When Ni at the Pt position in CoPt₃ (space group Pm3̄m, #221) (1 of 24 replaced) is calculated with HSE12s (remark: doubtful), the net magnetic moment of the simulation cell (spin only) is 29.67 Bohr magnetons.

We ran PET-MAD-S 1.6 (machine-learned potential) on the Ba₃WO₆(010) surface (space group C2/m, #12) (9.1 Å thick film) and found that its surface energy γ is 0.96 J/m2.

We ran PBEsol on a (100)-cut slab of Zr₃Ga₃Al (≈10-Å-thick layer with the outermost Al substituted by Ge, indices in the ordered crystal's lattice basis) and found that its density of electronic states g(E) within roughly 0.2 eV on either side of the Fermi level is 0.434 states/eV per atom.

We ran r2SCAN on the (110) surface of BaGeAs2 (space group I-42d) (7.9 Å film) and found that its electron affinity χ is 2.80 eV.

We ran PET-OMat-S+D3(BJ) (machine-learned potential) on a neutral vacant Au site in LiLa₂AuO₂Se₂ (space group P4̄m2, #115) (supercell size: 32 atoms, reference: pure elements) and found that its formation enthalpy is 0.07 eV.

We ran BEEF-vdW on the Cd₄SnS₃Te₂(112̄0) surface (space group R3m, #160) (8.3 Å thick film) and found that its E_vac − E_VBM is 5.44 eV.

We ran SevenNet-l3i5 (machine-learned potential) on TiCoSi₄ (space group R3̄m, #166) and found that its minimum optical phonon frequency ω_min at the Γ point (imaginary modes negative) is 155.7 cm-1.

When the (10-10) surface of Hf3IrAl3Si2 (space group P-62m) (5.7 Å film) is calculated with MGGAC, the density of electronic states g(E) within roughly 0.2 eV on either side of the Fermi level is 0.369 states/eV per atom.

When the Co₃CuAl₄(110) surface (space group P4/mmm, #123) (6.0 Å thick film) is calculated with LDA, the density of electronic states g(E) within roughly 0.2 eV on either side of the Fermi level is 0.782 states/eV per atom.

When a neutral Cd vacancy (site 3 of 6) in Cd2SeTe (space group Pmm2) (24-atom cell) is calculated with MS0 (remark: doubtful: the cell, or its vacuum, may be too small for this result), the calculated width of the largest electronic gap close to EF is 1.090 eV and the calculated ε(lowest unoccupied) − ε(highest occupied) is 1.090 eV.

We ran HSE06 on neutral antisite Mg on the Y sublattice in MgLa₂Y (space group C2/m, #12) (supercell of 32 atoms) and found that its density of electronic states g(E) within roughly 0.4 eV on either side of the Fermi level is 0.999 states/eV per atom.

When the V₈Au(110) surface (space group I4/mmm, #139) (6.3 Å thick film) is calculated with PET-OMAD-S (machine-learned potential), the surface energy γ is 2.95 J/m2.

When the WRh(100) surface (space group Pmma, #51) (6.6 Å thick film) is calculated with PBEsol, the workfunction is 5.08 eV.

We ran r2SCAN on Li6Be3SiGe2 (space group Imm2) and found that its bulk modulus K is 63 GPa.

When Cs₂IrFCl₅ (space group I4mm, #107) is calculated with PBEsol, the density of electronic states g(E) within roughly 0.2 eV on either side of the Fermi level is 0.763 states/eV per atom, the spin polarization ratio near the Fermi energy is -87.02 %, the arithmetic mean of the Voigt and Reuss shear moduli is 5.79 GPa, the Young's modulus E in the Hill approximation is 14.81 GPa, the C11 is 17.47 GPa and the C12 is 5.11 GPa.

When a neutral vacant Sn site (next to 8 Ag and 4 Cu) in NiAg₅Cu₆Sn₄ (space group Pm, #6) (supercell size: 32 atoms, reference: pure elements) is calculated with vdW-DF3-opt2 (remark: doubtful: it includes the strain energy of another functional's geometry), the formation enthalpy is 0.66 eV.